First-principles data

## the reaction C2H2* → 2 CH* on Ru(0001) precovered with 3.9 O per nm², 1.02 nm² cell
RPBE//rev-vdW-DF2 results
activation energy from the adsorbed reactant: 0.89 eV
Ea,rev (from separately adsorbed products): 0.83 eV
difference in gas-referenced transition-state energy between the covered and clean surfaces (covered − clean): 0.65 eV

## amorphous HfO2 with 6.7 OH/nm², reaction O-H* + Hf(NEtMe)4 → O-Hf(NEtMe)3* + HNEtMe (Hf(NEtMe)4 = tetrakis(ethylmethylamido)hafnium) at a full inhibitor layer of butanethiol (bound by BuSH + OH* → C4H9S* + H2O; 3.3 per nm²), less one molecule per cell,, supercell area 1.19 nm², p_gas = 10 Pa
transition-state theory on r2SCAN+rVV10 results
remark: not checked against measurements; one patch of a glass that a learned potential made; with estimated vibrations
activation energy of the reaction from the adsorbed state, from the local Arrhenius slope at 250 °C: 0.08 eV
log10 of the pre-exponential factor for the reaction from the adsorbed state in s⁻¹ at 250 °C: 11.0
log10(k/s⁻¹) from the adsorbed state at 250 °C: 10.2
log10 of the rate constant of the reverse reaction in s⁻¹ at 250 °C: 6.5
Arrhenius desorption energy E_des of the gaseous product, T = 250 °C: 0.23 eV
log10 of the product desorption prefactor in s⁻¹ (250 °C): 14.9

## antipolar Pbca phase of Hf0.5Zr0.5O2 with Fe substituted on 18.8% of the cation sites and 4.69% of the O sites vacant for charge compensation, unstressed, disorder represented by a single Hf13Zr13Fe6O61 quasirandom cell
DFT-r2SCAN results
remark: not checked against measurements
energy relative to the polar orthorhombic Pca2_1 phase: -8.7 meV per formula unit

## α-gallium mononitride, vacancy-Ge pair (V_Ga–Ge_Ga), charge -1, spin 1/2, about Cs symmetry, nucleus: Ga with 4 N at 1.95 to 1.96 Å, 2.94 Å from the atom with the most spin
DFT-HSE06 results
remark: the isotropic part lacks core polarization
principal value of A(⁶⁹Ga) closest to zero: -6.60 MHz
middle principal value of A(⁶⁹Ga) by magnitude: -7.53 MHz
⁶⁹Ga A-tensor eigenvalue of largest magnitude: -7.55 MHz

## wurtzite AlN with C and O substituting for 2.08% and 2.08% of the anions, respectively, supercell of Al48CN46O, σij = 0 for all components
r2SCAN+rVV10 results
remark: this method missed its lab check
squared thickness-mode coupling factor k_t²: 5.6 %

## W (110), bare, reaction C5H7O2* + H2 → Hacac + H* at a full inhibitor layer of acetylacetone (enol) (bound by Hacac → C5H7O2* + ½ H2; 2.7 per nm²), supercell area 1.48 nm², p_gas = 10 Pa
transition-state theory on r2SCAN+rVV10 results
remark: this method missed its lab check on layers' densities and losses
activation energy of the reaction from the adsorbed state, from the local Arrhenius slope at 250 °C: 0.39 eV
log10 of the pre-exponential factor for the reaction from the adsorbed state in s⁻¹ at 250 °C: 10.1
log10(k/s⁻¹) from the adsorbed state at 250 °C: 6.4
log10 of the rate constant of the reverse reaction in s⁻¹ at 250 °C: 8.0
Arrhenius desorption energy E_des of the gaseous product, T = 250 °C: 2.54 eV
log10 of the product desorption prefactor in s⁻¹ (250 °C): 20.6

## Mo (110), bare, reaction ZnEt2 → C4H9Zn* + H* (by C-H scission; ZnEt2 = diethylzinc), supercell area 1.12 nm², p_gas = 10 Pa
transition-state theory on rev-vdW-DF2//r2SCAN+rVV10 results
remark: this method missed its lab check on sticking probabilities; other bonds change too; with estimated vibrations
log10(r_net / s⁻¹) per site at 150 °C, competing reactions neglected: 4.4
log10(r_net / s⁻¹) per site at 250 °C, competing reactions neglected: 4.3
log10(r_net / s⁻¹) per site at 350 °C, competing reactions neglected: 4.3
log10(r_net / s⁻¹) per site at 450 °C, competing reactions neglected: 4.2

## low-density amorphous InGaZnO4 (5.24 g/cm³), In atom (bonded to 5 O; 3.38 Å from the defect) at interstitial H (charge +1; as a hydroxyl; nearest metals Ga at 2.5 Å, Zn at 2.5 Å, Zn at 2.9 Å, In at 3.1 Å and In at 3.4 Å)
DFT-r2SCAN results
remark: such values missed their lab check, which had only other elements; a learned potential made the glass
¹¹⁵In nuclear quadrupole coupling constant (C_Q): -364 MHz
quadrupolar asymmetry parameter ηQ: 0.81

## orthorhombic Ni3La2 in Cmce, relaxed using the r2SCAN functional, a the shortest axis and b the longest
HSE06 + Boltzmann transport with a constant relaxation time results
remark: the same calculation in r2SCAN missed its lab check on Hall coefficients for a constant mean free path; the mean Hall coefficient's sign depends on the scattering that is assumed
low-field ordinary Hall constant at 295 K for a field applied along the a direction (positive if hole-like): 2.85 ×10⁻¹⁰ m³/C
weak-field ordinary Hall coefficient at 295 K with the magnetic field along the b axis: 6.64 ×10⁻¹⁰ m³/C
weak-field ordinary Hall constant at 295 K for a c-axis field (positive if hole-like): 1.59 ×10⁻¹⁰ m³/C
direction-averaged initial slope dρ_H/dB of the ordinary Hall resistivity at 295 K (negative if electron-like): 3.69 ×10⁻¹⁰ m³/C

## gas-phase ion-pair formation e⁻ + SbH2(NHMe) → SbH(NHMe)⁺ + H⁻ + e⁻
CCSD(T)//ωB97X-D3(BJ) results
remark: not checked against measurements
thermochemical reaction threshold ΔE(0 K): 8.85 eV

## amorphous SiO2 with 4.1 OH/nm², tetrakis(dimethylamido)hafnium adsorbed on a full inhibitor layer of 1,2,4-triazole (bound by triazole + OH* → C2H2N3* + H2O; 3.4 per nm²), slab cell with a surface area of 1.45 nm²
HSE06-D3(BJ)//r2SCAN+rVV10 results
remark: not checked against measurements; one patch of a glass that a learned potential made; the slab has a lower form
molecular ΔE_ads (negative for binding): -0.98 eV

## splitting of a free InCl(PH3) molecule into neutral In(PH3) and Cl fragments
PBE0-D3(BJ)//ωB97X-D3(BJ) results
remark: not checked against measurements
BDE at 0 K: 4.41 eV

## decomposition of adsorbed (CH3)3CNH2 to adsorbed CH3C(CH3)CH3 and NH2 over the Mo/N-terminated (001) surface of β-Mo2N
harmonic transition-state theory on r2SCAN+rVV10//rev-vdW-DF2 results
remark: the same calculation in rev-vdW-DF2 missed its lab check on barriers
log10 of the forward rate constant in s⁻¹ at 200 °C: 0.1
log10 of the forward rate constant in s⁻¹ at 300 °C: 2.4
log10 of the forward rate constant in s⁻¹ at 400 °C: 4.0
log10(k_rev/s⁻¹) at 300 °C, per site at unit coverages: -2.0
log10 of the reactive uptake coefficient per gas-surface collision at T = 300 °C: -0.4

## the second transition state in the aqueous cleavage of the Si-O bond of Si(OH)F2-OSiH3 (a cluster model of SiO2) by OH⁻, 3 further explicit waters, etchant at 1 mol/L, associative path; at this point: Si-O breaks
B3LYP-D4/C-PCM results
length of the Si–O bond to the leaving group: 2.563 Å
modulus of the imaginary frequency ωi: 106 cm^-1

## one Au atom on free-standing monolayer 1H-WS2 with two S vacancies, one in each face and as close as they can be
rev-vdW-DF2 on r2SCAN+rVV10 geometries results
remark: the same calculation in r2SCAN+rVV10 missed its lab check
depth of the deepest binding site below the free-atom energy (positive if bound): 2.49 eV
transition-state energy for penetration relative to the free atom: 1.65 eV
energy at the global minimum site vs. adatom on the pristine sheet: -1.67 eV
energy at the through-sheet saddle point with respect to an adatom on the defect-free sheet: 2.47 eV

## amorphous Ta2O5 with 4.7 OH/nm², reaction O-HfCl3* + H2O → O-HfCl2(OH)* + HCl (co-reactant's ligand exchange; following O-H* + HfCl4 → O-HfCl3* + HCl; the grafted Hf is bonded to two O and one OH of the surface), lateral cell area of 1.27 nm²
transition-state theory on HSE06-D3(BJ)//r2SCAN+rVV10 results
remark: r2SCAN+rVV10 missed its lab check on barriers; a lower path may exist; one patch of a glass that a learned potential made; other bonds change too; the barrier may be largely the molecule's release from another site; the products lie above the transition state
log10 of the rate coefficient in s⁻¹ for crossing the barrier out of the adsorbed state at 400 °C: 6.8

## SiGe (F-43m) with N on 3.12% of the Ge sites (7.3×10²⁰ cm⁻³), ordered alloy, periodic array of neutral dopants, at the undoped r2SCAN lattice, site symmetry 3m, no spin-orbit coupling
DFT-r2SCAN results
remark: not checked against measurements
L-valley energy relative to the conduction band minimum in the undoped host: 0.421 eV

## bare (010) surface of NiSi (space group Pnma, b < a and b < c), C atom (in CH3; bonded to 3 H, and to Si of the surface) of reacted AlMe2Cl (split into CH3AlCl (on Ni and Si) and CH3 (on Si)), adsorbed at an areal density of 0.89/nm²
r2SCAN ΔSCF on r2SCAN+rVV10 geometries results
remark: its lab check passed, but had no case like this; the thin slab distorts; the surface is metastable, as it has a lower form; other products may be lower
BE(C 1s) relative to the Fermi edge with single-line experimental calibration: 283.51 eV

## Na on free-standing 1L h-BN with a V_B under +2% biaxial strain (tensile), at the saddle point for penetration through the sheet
r2SCAN+rVV10 results
absolute out-of-plane displacement from the sheet mid-plane: 0.04 Å
Bader partial charge of sodium: 0.82 e
Hirshfeld spin moment of Na: 0.07 μB
net spin magnetization: 2 μB
shortest sodium–nitrogen distance: 1.97 Å
shortest sodium–boron distance: 2.57 Å

## wurtzite Al0.67Sc0.33N doped with 8.33% Y on the cation sites, (0001) thin film, in-plane biaxial strain -1%, one Al28Sc16Y4N48 quasirandom supercell, homogeneous ferroelectric switching along the path through the planar h-BN-like configuration
r2SCAN+rVV10 results
ferroelectric polarization Ps along c, half of the total reversal 2P_s: 108.4 μC/cm2
anion switching displacement relative to the cations (mean): 1.081 Å
effective charge of an anion over its travel: -2.99 e

## atomic F adsorbed on fluorinated monoclinic ZrO2(-111), with 18.0 F per nm², coverage 0.75 per nm²
r2SCAN+rVV10 results
remark: the surface is metastable, as it has a lower form; a bond of the surface opens
surface preparation energy (distortion to the adsorption geometry): 3.56 eV
adsorbate-surface interaction energy relative to the deformed fragments: -5.39 eV
E_ads,nl (nonlocal dispersion part of the adsorption energy): 0.15 eV
change in vibrational zero-point energy (ZPE) due to adsorption: 0.06 eV
ω_max of the adsorbate (harmonic): 577 cm^-1

## a-In–Ga–Zn–O with cation ratio In:Ga:Zn = 2:2:1, Ga atom (bonded to 4 O; 2.69 Å from the defect) at interstitial H (charge -1; as H on metal; nearest metals In at 1.8 Å, Ga at 2.7 Å, In at 2.9 Å, Ga at 3.3 Å and Ga at 3.7 Å)
DFT-r2SCAN results
remark: not checked against measurements; a learned potential made the glass; usually not the lowest form at this charge; includes a lasting rearrangement of the glass; without the cell's charged background, about 0.2 eV higher per unit of positive charge; with the core hole its sign may differ
Ga 1s binding energy shift in the initial-state approximation, relative to the Ga mean in the pristine film: 0.23 eV
initial-state ΔBE(Ga 1s) vs. the same atom without the defect: 0.00 eV

## the gas-phase dissociation InH3(py) → InH2(py) + H, py: pyridine
r2SCAN-D4//ωB97X-D3(BJ) results
remark: not checked against measurements
BDE at 0 K: 3.01 eV

## gas-phase electron-impact dissociative ionization e + MoBr2 → MoBr⁺ + Br + 2e
ωB97M-V//ωB97X-D3(BJ) results
remark: not checked against measurements
thermochemical reaction threshold ΔE(0 K): 11.17 eV

## gas-phase fragmentation of TiHCl2⁺ to Cl⁺ and neutral TiHCl
ωB97M-V//ωB97X-D3(BJ) results
remark: not checked against measurements; a ground state's spin is unsure
0 K dissociation energy: 8.74 eV

## cubic titanium(III) nitride in Fm-3m, uniaxial strain ⊥ (111), zero transverse strain
DFT-r2SCAN results
remark: past the first instability in r2SCAN
true stress at 15% tensile strain: 61.3 GPa
true stress at 18% tensile strain: 69.7 GPa
true stress at 21% tensile strain: 77.0 GPa
true stress at 24% tensile strain: 83.3 GPa
true stress at 27% tensile strain: 88.7 GPa
true stress at 30% tensile strain: 93.2 GPa

## Ta3N5 with an amorphous structure, reaction Ta-N + H2O → Ta-OH + H-N of one molecule with one Ta-N bond, post-reaction configuration for one typical 2.17 Å bond, original first shell of the attacked Ta: 7 N, of the leaving N: 3 Ta at 98° and 100° to the bond
r2SCAN+rVV10 results
remark: a learned potential made the glass; other bonds change too; the molecule falls apart with no barrier; the attacked bond doesn't fully break
distance between the attacked Ta and the leaving N: 2.30 Å
Ta···O separation of the attacked centre and the guest molecule's O: 2.08 Å
distance between the attacking molecule's oxygen and the transferring hydrogen: 2.57 Å
leaving N–transferred H separation: 1.03 Å

## beta-Si3N4 in P63/m, Au on Si's site, net spin 0 μB at charge -1 and 1 μB at charge -2, in a metastable form at charge -2
DD-r2SCAN results
remark: the spin is unsure; a lower electronic state was found; such values missed their lab check
reorganisation energy λ for q = -1, starting at the q = -2 equilibrium geometry: 0.90 eV
dimensionless Huang–Rhys coupling constant S for the defect relaxing in charge state -1 from its charge -2 geometry: 38
effective phonon energy at charge -1, -1/-2 configuration coordinate: 19 meV
reorganisation energy λ for q = -2, starting at the q = -1 equilibrium geometry: 0.75 eV
dimensionless Huang–Rhys coupling constant S for the defect relaxing in charge state -2 from its charge -1 geometry: 34
effective phonon energy at charge -2, -1/-2 configuration coordinate: 17 meV

## cristobalite-like germanium(IV) selenide in I-42d, H on the Se site (H_Se)
DD-RSH-CAM results
remark: a charge may not be stable; this method missed its lab check on levels
PL FWHM (300 K, electron capture, initial charge 0): 0.42 eV

## cubic AlPt in P2_13, freestanding 0.34-nm-thick (110)-oriented thin film, 6 atomic layers, Al termination top and bottom, bulk-truncated d12 = 0.65 Å to the mixed Al/Pt layer, 300 K, I ∥ [1-10]
PBEsol + non-self-consistent spin-orbit coupling on rescaled r2SCAN geometries results
remark: not checked against measurements
ballistic electrical conductance per unit transverse length: 2.35 G₀/nm
ballistic conductance per unit cross-sectional area: 0.529 ×10¹⁵ S/m²
conductance per unit cross section relative to bulk in the ballistic limit: 2.65
electrical conductivity normalized to the bulk value for the same constant relaxation time: 2.01

## the gas-phase dissociative ionization e⁻ + TiMeCl → TiCl⁺ + CH3 + 2 e⁻
B2GP-PLYP-D3(BJ)//ωB97X-D3(BJ) results
remark: not checked against measurements
thermochemical reaction threshold ΔE(0 K): 9.66 eV

## bare α-Al2O3(0001), ordered monolayer of the sulfonic acid C8H18O3S (R-SO3H → RSO3* + H*, R = octyl, H* on a surface anion), 5.11 molecules per nm², 1 per cell
BEEF-vdW on rev-vdW-DF2 geometries results
remark: this kind of calculation missed its lab check; such changes were mostly too negative
vacuum level shift ΔE_vac on coating, excluding band bending: -2.01 eV